CoPd2NiGe4 [Pm, #6], biaxially strained by -1.5% in the (001) plane by PBE => longest distance from Pd to its first shell of neighbours 2.953 Å, strain normal to the (001) plane 1.630 %
PdPtNi2O4 [C2/m, #12], biaxially strained by +2.4% in the (100) plane by LDA => longest distance from Pd to its first shell of neighbours 1.961 Å, strain normal to the (100) plane -1.459 %
PdAg3Cu2Sn2 [Pm, #6], biaxially strained by +1% in the (100) plane by PBEsol => longest distance from Pd to its first shell of neighbours 3.064 Å, strain normal to the (100) plane -1.140 %
VPd3Ni2SiGe2 [Pm], -1.2% biaxial strain in the (001) plane by PBEsol => longest distance from Pd to its first shell of neighbours 3.212 Å, strain normal to the (001) plane 1.748 %
PdAuSn8 [C222], +3% uniaxial strain along [010] by LDA => longest distance from Pd to its first shell of neighbours 2.774 Å, mean transverse strain -0.967 %
PdNi2 [Immm] by PBE => longest distance from Pd to its first shell of neighbours 2.652 Å
PtPdAuIn [Pmm2, #25], biaxially strained by +1% in the (001) plane by PBE => longest distance from Pd to its first shell of neighbours 3.063 Å, strain normal to the (001) plane -1.038 %
PdPt2Ni [Pmmm, #47], -2.4% strain applied along the [010] axis by PBE => longest distance from Pd to its first shell of neighbours 2.806 Å, mean transverse strain 1.005 %